Crystal & Space group & Functional & Formation energy per atom [eV/atom] \\
\hline
Zn6Se5O & Pm & r²SCAN & -0.88 \\